Calculated properties

crystal, system, functional, remark, "log10 of the site-normalised net rate (s⁻¹) at 150 °C, parallel reactions not considered", "log10 of the site-normalised net rate (s⁻¹) at 250 °C, parallel reactions not considered", "log10 of the site-normalised net rate (s⁻¹) at 350 °C, parallel reactions not considered"
OH-terminated amorphous SiO2 (4.1 OH nm⁻²), "reaction Ru(chd)(CO)3 → Ru(chd)(CO)2* + CO (Ru(chd)(CO)3 = tricarbonyl(1,3-cyclohexadiene)ruthenium) at a full inhibitor layer of bis(dimethylamino)dimethylsilane (bound by SiMe2(NMe2)2 + H* → SiC4H12N* + C2H7N; 2.1 per nm²), less one molecule per cell,, 1.45 nm² supercell, gas pressure 10 Pa", transition-state theory on optB88-vdW//r2SCAN+rVV10, not checked against measurements; one patch of a glass that a learned potential made; the reference layer relaxed to a lower form; the slab has a lower form; with estimated vibrations, -7.9, -6.4, -5.4